DFT results

O3Sr2Zn (No. 15) / DFT (r2SCAN) / mean Bader atomic volume of strontium 16.8 Å^3 / mean Bader atomic volume of zinc 10.6 Å^3 / mean Bader atomic volume of oxygen 15.4 Å^3
N8Ru3Sr8 (No. 12) / DFT (r2SCAN) / mean Bader atomic volume of strontium 18.8 Å^3 / mean Bader atomic volume of ruthenium 25.7 Å^3 / mean Bader atomic volume of nitrogen 17.6 Å^3
FeIr5 (No. 38) / DFT (r2SCAN) / mean Bader atomic volume of iron 9.4 Å^3 / mean Bader atomic volume of iridium 14.8 Å^3
CrNiPt3 (Cmcm) / DFT (r2SCAN) / mean Bader atomic volume of chromium 9.3 Å^3 / mean Bader atomic volume of nickel 10.3 Å^3 / mean Bader atomic volume of platinum 16.8 Å^3
BiPd15Zn4 (No. 123) / DFT (r2SCAN) / mean Bader atomic volume of palladium 15.9 Å^3 / mean Bader atomic volume of zinc 11.3 Å^3 / mean Bader atomic volume of bismuth 18.2 Å^3
C4H14I6N2Pb (No. 14) / r2SCAN+rVV10 / mean Bader atomic volume of nitrogen 13.1 Å^3 / mean Bader atomic volume of hydrogen 5.2 Å^3 / mean Bader atomic volume of lead 26.5 Å^3 / mean Bader atomic volume of carbon 9.2 Å^3 / mean Bader atomic volume of iodine 50.7 Å^3
CuHfSc2 (No. 123) / DFT (r2SCAN) / mean Bader atomic volume of scandium 12.9 Å^3 / mean Bader atomic volume of hafnium 31.2 Å^3 / mean Bader atomic volume of copper 23.3 Å^3
C6H8Na2O11S2 (P-1) / r2SCAN+rVV10 / mean Bader atomic volume of sodium 8.3 Å^3 / mean Bader atomic volume of hydrogen 2.3 Å^3 / mean Bader atomic volume of carbon 8.7 Å^3 / mean Bader atomic volume of oxygen 16.6 Å^3 / mean Bader atomic volume of sulfur 4.9 Å^3
Nb6RuZn (No. 200) / DFT (r2SCAN) / mean Bader atomic volume of niobium 16.4 Å^3 / mean Bader atomic volume of ruthenium 21.2 Å^3 / mean Bader atomic volume of zinc 16.5 Å^3
PdPt5 (No. 65) / DFT (r2SCAN) / mean Bader atomic volume of palladium 14.0 Å^3 / mean Bader atomic volume of platinum 15.7 Å^3
As2Pd8Zn3 (No. 65) / DFT (r2SCAN) / mean Bader atomic volume of palladium 17.3 Å^3 / mean Bader atomic volume of zinc 11.6 Å^3 / mean Bader atomic volume of arsenic 15.1 Å^3
MoSe8W3 (No. 187) / r2SCAN+rVV10 / mean Bader atomic volume of tungsten 14.2 Å^3 / mean Bader atomic volume of molybdenum 13.8 Å^3 / mean Bader atomic volume of selenium 23.9 Å^3
GeLa4OZn (No. 63) / DFT (r2SCAN) / mean Bader atomic volume of lanthanum 25.9 Å^3 / mean Bader atomic volume of zinc 35.5 Å^3 / mean Bader atomic volume of germanium 38.7 Å^3 / mean Bader atomic volume of oxygen 12.9 Å^3
Ba3ZrNb5O12 (P4/nmm) / DFT (r2SCAN) / mean Bader atomic volume of barium 22.0 Å^3 / mean Bader atomic volume of zirconium 10.2 Å^3 / mean Bader atomic volume of niobium 11.9 Å^3 / mean Bader atomic volume of oxygen 12.7 Å^3
C10H12AgF4N2NbO3 (No. 67) / r2SCAN+rVV10 / mean Bader atomic volume of silver 22.4 Å^3 / mean Bader atomic volume of niobium 8.8 Å^3 / mean Bader atomic volume of carbon 10.5 Å^3 / mean Bader atomic volume of oxygen 19.5 Å^3 / mean Bader atomic volume of nitrogen 13.6 Å^3 / mean Bader atomic volume of hydrogen 5.0 Å^3
Al4LuNi (No. 63) / DFT (r2SCAN) / mean Bader atomic volume of lutetium 15.4 Å^3 / mean Bader atomic volume of nickel 27.6 Å^3 / mean Bader atomic volume of aluminum 14.0 Å^3
Ac2CeCrO6 (No. 225) / r2SCAN+U / mean Bader atomic volume of cerium 15.2 Å^3 / mean Bader atomic volume of chromium 7.1 Å^3 / mean Bader atomic volume of actinium 22.9 Å^3 / mean Bader atomic volume of oxygen 13.3 Å^3
AlAsS4 (No. 112) / r2SCAN+rVV10 / mean Bader atomic volume of aluminum 5.2 Å^3 / mean Bader atomic volume of arsenic 14.3 Å^3 / mean Bader atomic volume of sulfur 32.8 Å^3
N2OZr2 (No. 12) / DFT (r2SCAN) / mean Bader atomic volume of zirconium 11.0 Å^3 / mean Bader atomic volume of oxygen 16.3 Å^3 / mean Bader atomic volume of nitrogen 15.9 Å^3
S3TiV (No. 148) / DFT (r2SCAN) / mean Bader atomic volume of titanium 9.0 Å^3 / mean Bader atomic volume of vanadium 10.1 Å^3 / mean Bader atomic volume of sulfur 23.1 Å^3
AuIrO8S2 (No. 12) / DFT (r2SCAN) / mean Bader atomic volume of gold 28.0 Å^3 / mean Bader atomic volume of iridium 13.3 Å^3 / mean Bader atomic volume of sulfur 3.6 Å^3 / mean Bader atomic volume of oxygen 14.0 Å^3
Na2Se3Ti (No. 12) / DFT (r2SCAN) / mean Bader atomic volume of sodium 9.4 Å^3 / mean Bader atomic volume of titanium 9.9 Å^3 / mean Bader atomic volume of selenium 35.4 Å^3
Ti4FeCo3 (P4/mmm) / DFT (r2SCAN) / mean Bader atomic volume of titanium 9.9 Å^3 / mean Bader atomic volume of iron 16.7 Å^3 / mean Bader atomic volume of cobalt 16.7 Å^3
La4N5Zr (No. 79) / DFT (r2SCAN) / mean Bader atomic volume of lanthanum 19.9 Å^3 / mean Bader atomic volume of zirconium 12.6 Å^3 / mean Bader atomic volume of nitrogen 16.0 Å^3
MgPt2Zn2 (No. 12) / DFT (r2SCAN) / mean Bader atomic volume of magnesium 5.2 Å^3 / mean Bader atomic volume of platinum 22.0 Å^3 / mean Bader atomic volume of zinc 12.5 Å^3
Ga2SrTe4 (No. 97) / r2SCAN+rVV10 / mean Bader atomic volume of strontium 21.3 Å^3 / mean Bader atomic volume of gallium 16.5 Å^3 / mean Bader atomic volume of tellurium 42.7 Å^3
AsLaNZn (No. 160) / DFT (r2SCAN) / mean Bader atomic volume of lanthanum 21.2 Å^3 / mean Bader atomic volume of zinc 15.0 Å^3 / mean Bader atomic volume of arsenic 30.1 Å^3 / mean Bader atomic volume of nitrogen 16.8 Å^3
FeGa4RhY2 (No. 38) / DFT (r2SCAN) / mean Bader atomic volume of yttrium 15.3 Å^3 / mean Bader atomic volume of iron 16.6 Å^3 / mean Bader atomic volume of rhodium 21.6 Å^3 / mean Bader atomic volume of gallium 18.7 Å^3
BaGa2H2 (No. 164) / DFT (r2SCAN) / mean Bader atomic volume of barium 25.7 Å^3 / mean Bader atomic volume of gallium 22.4 Å^3 / mean Bader atomic volume of hydrogen 8.6 Å^3
Sc2ReB6 (Pbam) / DFT (r2SCAN) / mean Bader atomic volume of scandium 9.3 Å^3 / mean Bader atomic volume of rhenium 15.0 Å^3 / mean Bader atomic volume of boron 8.9 Å^3
Ag2AlGa4 (No. 166) / DFT (r2SCAN) / mean Bader atomic volume of silver 18.4 Å^3 / mean Bader atomic volume of gallium 17.8 Å^3 / mean Bader atomic volume of aluminum 12.8 Å^3
Ag2AuMg3Sc2 (No. 115) / DFT (r2SCAN) / mean Bader atomic volume of scandium 12.6 Å^3 / mean Bader atomic volume of magnesium 9.1 Å^3 / mean Bader atomic volume of silver 35.5 Å^3 / mean Bader atomic volume of gold 31.6 Å^3